First-principles data

crystal; method; remark; σ over sites of the H insertion energy per atom, from H2 gas into the vacancy, empty charge state 0, filled charge state +1, E_F = CBM [eV]; σ over sites of the H insertion energy per atom, from H2 gas into the vacancy, empty charge state +2, filled charge state +1, E_F = CBM [eV]
V_O+H complex in a-GaSnO with Ga:Sn = 1:1; HISS; "a learned potential made the glass; not checked against measurements"; 0.61; 0.71
V_O+H complex in a-InSnO with In:Sn = 1:1; HSE06; "a learned potential made the glass; not checked against measurements"; 0.35; 0.37